Sc5SeS5 (P-1), (010) surface, 5.5 Å film; r2SCAN+SOC; computed band gap: 0.00 eV
Sn3Ru4Sc(100) (I4/mmm), film 4.5 angstroms in thickness; r2SCAN; computed band gap: 0.00 eV
CdSn2S3 (I4/mmm); OFR2; computed band gap: 0.00 eV
PtCo2Ir(11-20) (R-3m), film 4.0 angstroms in thickness; HSE06; computed band gap: 0.00 eV
titanium aluminide (TiAl) (Pmma), (010)-oriented surface, film 17.4 angstroms in thickness; r2SCAN+D3(BJ)-ATM; computed band gap: 0.00 eV [experimental value: bulk TiAl (phase not stated): band gap = 0 eV (metallic, no gap)]
Ga3Co2RhZr3 (P-62m); HSEsol; computed band gap: 0.00 eV
CrMn3Ni2 (Amm2); PBEsol; computed band gap: 0.00 eV
Si2Sb2TeS5 (P1); rev-vdW-DF2; computed band gap: 0.87 eV